Compound & Case & Theory & Remark & Result \\
\hline
WO2Cl2 + H2 → W(OH)2Cl2 (addition, gas phase) & - & transition-state theory with Eckart tunneling on PBE0-D3(BJ)//ωB97X-D3(BJ) & not checked against measurements; needs a change of spin, so may be far slower; may be far slower at low pressure; a path in another spin may be far faster; strong spin-orbit coupling is left out & log10(k∞/cm³ molecule⁻¹ s⁻¹) at 100 °C on the singlet surface -42.5; log10(k∞/cm³ molecule⁻¹ s⁻¹) at 200 °C on the singlet surface -37.0; log10(k∞/cm³ molecule⁻¹ s⁻¹) at 300 °C on the singlet surface -33.0; log10(k∞/cm³ molecule⁻¹ s⁻¹) at 400 °C on the singlet surface -30.0 \\
the gas-phase reaction Ru(cyclo[CHCHCHCHN])(EtCp) + Si(OH)4 → Ru(cyclo[CHCHCHCHN])(OSi(OH)3) + EtCpH & second reactant: a molecular model of a silanol, in a model with no Si-H; surface modeled: silica; EtCpH: 1-ethylcyclopentadiene & transition-state theory with Eckart tunneling on PBE0-D3(BJ)//ωB97X-D3(BJ) & not checked against measurements & log₁₀[k∞(100 °C)/(cm³ molec⁻¹ s⁻¹)] -41.8; log₁₀[k∞(200 °C)/(cm³ molec⁻¹ s⁻¹)] -34.9; log₁₀[k∞(300 °C)/(cm³ molec⁻¹ s⁻¹)] -31.0; log₁₀[k∞(400 °C)/(cm³ molec⁻¹ s⁻¹)] -28.7 \\
protonolysis reaction Ir(CH2CHCH2)(CO)3(g) + CH3OH(g) → Ir(CH3O)(CO)3(g) + CH3CHCH2(g) & - & transition-state theory with Eckart tunneling on PW6B95-D3(BJ)//ωB97X-D3(BJ) & the same calculation in ωB97M-V missed its lab check on rates & log₁₀[k∞(100 °C)/(cm³ molec⁻¹ s⁻¹)] -25.9; log₁₀[k∞(200 °C)/(cm³ molec⁻¹ s⁻¹)] -23.6; log₁₀[k∞(300 °C)/(cm³ molec⁻¹ s⁻¹)] -22.0; log₁₀[k∞(400 °C)/(cm³ molec⁻¹ s⁻¹)] -20.9 \\
the gas-phase reaction CH3CH2OH + SiH(NH2)3 → H2 + Si(NH2)3(OCH2CH3) & second reactant: a molecular model of a hydride on nitride; surface modeled: silicon nitride & transition-state theory with Eckart tunneling on PBE0-D3(BJ)//ωB97X-D3(BJ) & not checked against measurements & log₁₀[k∞(100 °C)/(cm³ molec⁻¹ s⁻¹)] -28.8; log₁₀[k∞(200 °C)/(cm³ molec⁻¹ s⁻¹)] -26.0; log₁₀[k∞(300 °C)/(cm³ molec⁻¹ s⁻¹)] -24.2; log₁₀[k∞(400 °C)/(cm³ molec⁻¹ s⁻¹)] -22.8 \\
oxo-transfer reaction MoO2Br2 + CO → MoOBr2 + CO2 in the gas phase & - & transition-state theory with Eckart tunneling on ωB97M-V//ωB97X-D3(BJ) & this method missed its lab check on rates; needs a change of spin, so may be far slower & log10(k∞/cm³ molecule⁻¹ s⁻¹) at 100 °C on the singlet surface -32.3; log10(k∞/cm³ molecule⁻¹ s⁻¹) at 200 °C on the singlet surface -28.4; log10(k∞/cm³ molecule⁻¹ s⁻¹) at 300 °C on the singlet surface -25.8; log10(k∞/cm³ molecule⁻¹ s⁻¹) at 400 °C on the singlet surface -23.9 \\
gas-phase protolysis Ru(C2H5)Cp(CO)2 + H2O2 → Ru(OOH)Cp(CO)2 + C2H6 & - & transition-state theory with Eckart tunneling on r2SCAN-D4//ωB97X-D3(BJ) & the same calculation in ωB97M-V missed its lab check on rates & log₁₀[k∞(100 °C)/(cm³ molec⁻¹ s⁻¹)] -37.3; log₁₀[k∞(200 °C)/(cm³ molec⁻¹ s⁻¹)] -32.5; log₁₀[k∞(300 °C)/(cm³ molec⁻¹ s⁻¹)] -29.4; log₁₀[k∞(400 °C)/(cm³ molec⁻¹ s⁻¹)] -27.1 \\
gas-phase protolysis Ru(EtCp)(dmpd) + HCl → Ru(EtCp)Cl + Hdmpd & Hdmpd: 2,4-dimethyl-1,3-pentadiene, dmpd: 2,4-dimethylpentadienyl & transition-state theory with Eckart tunneling on r2SCAN-D4//ωB97X-D3(BJ) & the same calculation in ωB97M-V missed its lab check on rates & log₁₀[k∞(100 °C)/(cm³ molec⁻¹ s⁻¹)] -20.0; log₁₀[k∞(200 °C)/(cm³ molec⁻¹ s⁻¹)] -18.2; log₁₀[k∞(300 °C)/(cm³ molec⁻¹ s⁻¹)] -17.4; log₁₀[k∞(400 °C)/(cm³ molec⁻¹ s⁻¹)] -16.8 \\
gas-phase reaction Hf(CH3O)3Cp + SiH3NHSiH3 → Hf(N(SiH3)2)(CH3O)2Cp + CH3OH & second reactant: a molecular model of an imide bridge; surface modeled: silicon nitride & transition-state theory with Eckart tunneling on r2SCAN-D4//ωB97X-D3(BJ) & not checked against measurements & log₁₀[k∞(100 °C)/(cm³ molec⁻¹ s⁻¹)] -20.2; log₁₀[k∞(200 °C)/(cm³ molec⁻¹ s⁻¹)] -19.5; log₁₀[k∞(300 °C)/(cm³ molec⁻¹ s⁻¹)] -19.0; log₁₀[k∞(400 °C)/(cm³ molec⁻¹ s⁻¹)] -18.6 \\